ZnCdCs2P2 (space group P-6m2) by PET-OMat-S (machine-learned potential) => bulk modulus B0 29 GPa
GaLi5O4 (space group P2/m), in the unit cell of Li5InO4 by G0W0+BSE => refractive index at 589 nm including excitonic effects 1.866
CaBaLi2P2 (space group P-3m1) by DFT (LDA) => mean atomic volume 20.6 Å³ per atom
Ni4PtMn (space group Cmmm) by HSE12s => calculated energy gap 0.00 eV